First-principles data

| crystal | symmetry | case | functional | remark | E_surf [J/m2] |
|---|---|---|---|---|---|
| LiScTi2O6(11-20) slab | R3 | - | r2SCAN | - | 1.3 |
| Hg(NO3)2(0001) slab | P-3 | - | r2SCAN+D4 | - | 0.1 |
| LuGe2(130) slab | Cmcm | - | r2SCAN | - | 1.1 |
| MnAuSe2(11-20) slab | P63/mmc | - | r2SCAN | - | 0.4 |
| La2O2(CO3) | C2/c | (110) slab | r2SCAN | - | 0.9 |
| La8PdTa6MoO32(1-10) slab | P1 | - | r2SCAN | may be polar | 1.2 |
| Ba3Pd8Hg(01-12) slab | R3m | - | r2SCAN | - | 1.0 |
| Lu2O(CO3)2 | P42/m | (111) surface | r2SCAN+rVV10 | - | 0.6 |
| Co3WN4(110) slab | Pmn21 | - | r2SCAN | - | 1.2 |
| BiRh3Te2(310) slab | Cmcm | - | r2SCAN+rVV10 | - | 0.8 |
| NbIn32Sn16Te15(120) slab | P-4 | - | r2SCAN+rVV10 | perhaps lowered by a distortion | 0.5 |
| Be2SnSiAs4 | Pc | (110) surface | r2SCAN | may be polar | 0.8 |
| Cs2Zn3Se4(010) slab | Ibam | - | r2SCAN+rVV10 | - | 0.4 |
| NaRhSi2O6(22-1) slab | C2/c | - | r2SCAN | - | 1.4 |
| SrCaLaCu2ZnSi3(203) slab | Ama2 | - | r2SCAN | - | 1.1 |
| Mo3As(310) slab | Pm-3n | - | r2SCAN | - | 1.8 |
| HfW6O12 | R-3 | (10-10) surface | r2SCAN | - | 0.9 |
| Pt2AgCd(10-11) slab | R-3m | - | r2SCAN+rVV10 | - | 1.3 |
| Ba2Sc8Ir5Cu3(001) slab | I4/mmm | - | r2SCAN | - | 0.2 |
| NiPt3Zn4 | I4/mmm | (112) surface, no spin | r2SCAN | - | 1.7 |
| NdSmAl2O6(01-18) slab | R32 | - | r2SCAN | - | 1.7 |
| LiLa4Ni(111) slab | F-43m | another cut, no spin | r2SCAN | - | 0.8 |
| RhCuGa2(110) slab | Cmme | - | r2SCAN+rVV10 | - | 1.5 |
| Ac2Ti3O9 | P-3m1 | (11-21) surface | r2SCAN | - | 1.0 |